Calculated properties

At the PBE level, the neutral yttrium vacancy in A-type yttrium oxide (under +1% of biaxial strain in the (0001) plane, 30-atom cell) shows a computed widest band gap in the vicinity of the Fermi level of 4.245 eV and a computed occupied-unoccupied gap of 0.000 eV. Experimentally, undoped Y2O3 (Ia-3) has a band gap of 5.6 eV (approximate value).

According to PBEsol, NbAl12 (Im-3) has a unit-cell edge length a of 7.618 Å.

According to PBEsol, a neutral Zn-on-Cu antisite in Cu2ZnSnS4 (I-42m) (32-atom cell) has a computed widest band gap in the vicinity of the Fermi level of 0.227 eV and a computed occupied-unoccupied gap of 0.000 eV.

At the PBE level, the (001) surface of rock-salt LaTe (Fm-3m) (19.5 Å film) shows a DOS near E_F (about ±0.2 eV) of 0.766 states/eV per atom.